Computed values

CaZnSn [P4/nmm] was studied in vdW-DF-cx, where its min. optical phonon freq. at Γ (imag. as negative) equals 57.83 1/cm.